First-principles data

Ti₃Pd₂In₃ (Immm)
functional: r²SCAN
elastic tensor component C44: 70.3 GPa
elastic tensor component C55: 77.5 GPa
elastic tensor component C66: 41.9 GPa

SrLaMnTiO₆ (P1)
functional: r2SCAN+U
Bader volume averaged over Sr sites: 15.3 Å3
Bader volume averaged over La sites: 17.7 Å3
Bader volume averaged over Mn sites: 7.5 Å3
Bader volume averaged over Ti sites: 6.7 Å3
Bader volume averaged over O sites: 12.3 Å3

HfAg4Zn5 (P4/mmm)
functional: r²SCAN
wavelength of the reflectance dip: 450 nm
reflectivity at the dip wavelength: 48 %

Sr₂Ir₄GaGe₃ (P4̄m2)
functional: r²SCAN
N_4d(EF) of Sr in states/(eV·Sr atom): 0.30
N_5d(EF) of Ir in states/(eV·Ir atom): 0.38
N_4s(EF) of Ga in states/(eV·Ga atom): 0.070
N_4p(EF) of Ga in states/(eV·Ga atom): 0.34
N_4s(EF) of Ge in states/(eV·Ge atom): 0.061
N_4p(EF) of Ge in states/(eV·Ge atom): 0.27